DFT results

formula, system, method, remark, W 4f7/2 core-level binding energy relative to EF (calibrated against one experimental peak) [eV], binding energy offset of the tungsten 4f7/2 photoemission peak from the substrate's own peak [eV], initial-state component of the W 4f7/2 binding energy shift with respect to the substrate line [eV], final-state component of the W 4f7/2 CLS (referenced to the substrate line) [eV]
W(110) (clean surface), "surface W atom (bonded to 10 W, and to Si of the adsorbate; level with the adsorbate-free surface's top heavy atom) beside reacted SiF4 (split into F3Si (on W) and F (on W)), adsorption density 0.88 nm⁻²", r2SCAN ΔSCF on r2SCAN+rVV10 geometries, "its lab check passed, but had no case like this; other products may be lower", 30.85, -0.54, -0.47, -0.07